Computed values

We ran r2SCAN+rVV10 on La3BiPO (P2_1/m, #11) and found that its Im ε_inter at ħω = 0.5 eV is 12, its Im ε_inter at ħω = 0.75 eV is 7.1, its Im ε_inter at ħω = 1 eV is 6.3, its Im ε_inter at ħω = 1.25 eV is 3.7, its Im ε_inter at ħω = 1.5 eV is 4.4 and its Im ε_inter at ħω = 2 eV is 6.3. When Li4AgAl (Immm) is calculated with r²SCAN, the Im ε_inter at ħω = 3 eV is 3.0 and the Im ε_inter at ħω = 5 eV is 3.4. We ran r²SCAN on TaAlB4 (Immm, #71) and found that its Im ε_inter at ħω = 3 eV is 13 and its Im ε_inter at ħω = 5 eV is 12. We ran r²SCAN on MgRh4Zn2Ga (P4/mmm, #123) and found that its Im ε_inter at ħω = 3 eV is 11 and its Im ε_inter at ħω = 5 eV is 4.7. We ran r²SCAN on full-Heusler ScCo2Ga and found that its Im ε_inter at ħω = 0.5 eV is 45, its Im ε_inter at ħω = 0.75 eV is 25, its Im ε_inter at ħω = 1 eV is 22, its Im ε_inter at ħω = 1.25 eV is 20, its Im ε_inter at ħω = 1.5 eV is 20 and its Im ε_inter at ħω = 2 eV is 20. When Ho3Os4Si13 (Pm-3n, #223) is calculated with r²SCAN, the Im ε_inter at ħω = 3 eV is 17 and the Im ε_inter at ħω = 5 eV is 16. We ran r²SCAN on ThRuIn (C2/m) and found that its Im ε_inter at ħω = 0.5 eV is 70, its Im ε_inter at ħω = 0.75 eV is 44, its Im ε_inter at ħω = 1 eV is 28, its Im ε_inter at ħω = 1.25 eV is 30, its Im ε_inter at ħω = 1.5 eV is 26 and its Im ε_inter at ħω = 2 eV is 21. We ran r²SCAN on Ta4W5Mo4 (C2/m) and found that its Im ε_inter at ħω = 0.5 eV is 69, its Im ε_inter at ħω = 0.75 eV is 42, its Im ε_inter at ħω = 1 eV is 36, its Im ε_inter at ħω = 1.25 eV is 35, its Im ε_inter at ħω = 1.5 eV is 30 and its Im ε_inter at ħω = 2 eV is 24. When LaCu3 (Pmmn, #59) is calculated with r²SCAN, the Im ε_inter at ħω = 3 eV is 12 and the Im ε_inter at ħω = 5 eV is 5.7. When BaSrPd2As2 (P-3m1, #164) is calculated with r2SCAN+rVV10, the Im ε_inter at ħω = 3 eV is 4.0 and the Im ε_inter at ħω = 5 eV is 5.4. When BaAu2Al2 (I4/mmm) is calculated with r²SCAN, the Im ε_inter at ħω = 3 eV is 5.9 and the Im ε_inter at ħω = 5 eV is 6.5. We ran r²SCAN on LaPtP (I4_1md, #109) and found that its Im ε_inter at ħω = 0.5 eV is 14, its Im ε_inter at ħω = 0.75 eV is 9.4, its Im ε_inter at ħω = 1 eV is 13, its Im ε_inter at ħω = 1.25 eV is 19, its Im ε_inter at ħω = 1.5 eV is 25 and its Im ε_inter at ħω = 2 eV is 11. When MgCo6Ge6 (P6/mmm, #191) is calculated with r²SCAN, the Im ε_inter at ħω = 0.5 eV is 28, the Im ε_inter at ħω = 0.75 eV is 18, the Im ε_inter at ħω = 1 eV is 18, the Im ε_inter at ħω = 1.25 eV is 23, the Im ε_inter at ħω = 1.5 eV is 20 and the Im ε_inter at ħω = 2 eV is 14. When La3ZnO (Imma, #74) is calculated with r2SCAN+rVV10, the Im ε_inter at ħω = 3 eV is 6.6 and the Im ε_inter at ħω = 5 eV is 4.7. We ran r²SCAN on YPtGa2 (Cmcm, #63) and found that its Im ε_inter at ħω = 3 eV is 15 and its Im ε_inter at ħω = 5 eV is 11. When TaPdPt6 (P4/mmm, #123) is calculated with r²SCAN, the Im ε_inter at ħω = 0.5 eV is 79, the Im ε_inter at ħω = 0.75 eV is 60, the Im ε_inter at ħω = 1 eV is 36, the Im ε_inter at ħω = 1.25 eV is 30, the Im ε_inter at ħω = 1.5 eV is 37 and the Im ε_inter at ħω = 2 eV is 46.